Crystal	Case	Functional	Remark	Result
gaseous Si(CF3)4⁻	doublet, anion of: tetrakis(trifluoromethyl)silane	ωB97X-D3(BJ)	-	shortest Si-C distance (center to ligand) 1.969 Å; longest Si-C distance (center to ligand) 2.042 Å; smallest C-Si-C angle 94 degrees; largest C-Si-C angle 163 degrees
CHNH₂* dissociation to CNH₂* + H* at the (0001) surface of cobalt	-	rev-vdW-DF2	this method missed its lab check; the program warned about an electronic state	activation barrier from the adsorbed reactant 0.11 eV
gas-phase reaction MoCl4(NH2) → MoCl4 + NH2	-	a collision-limit estimate on ωB97M-V//PBE0-D3(BJ)	not checked against measurements	log10 of an upper bound on the high-pressure rate constant in s⁻¹ (200 °C) -4.1; log10 of an upper bound on the high-pressure rate constant in s⁻¹ (300 °C) -0.2; log10 of an upper bound on the high-pressure rate constant in s⁻¹ (400 °C) 2.4
Ta(NMe2)5 adsorbed on AlN(0001), with NH2 on three in four of the top Al atoms and NH3 on the rest	molecular adsorption, coverage 1.00 nm⁻²	r2SCAN+rVV10	not checked against measurements; the slab has an unscreened polarization field	adsorption energy (negative if bound) -0.83 eV